Computed values

A neutral O vacancy in HfZrO4 (P-4m2) (site 2g at 0 0.5 0.7, O-rich) was studied in r2SCAN, where its formation energy before relaxation equals 6.47 eV and its net magnetic moment change Δμ equals 0.0 μ_B. Within r2SCAN, a neutral Zn vacancy (V_Zn) in CCo3Zn (Pm-3m, No. 221) (Zn-rich conditions) is found to have a formation energy before relaxation of 2.27 eV and a net magnetic moment change Δμ of 0.5 μ_B.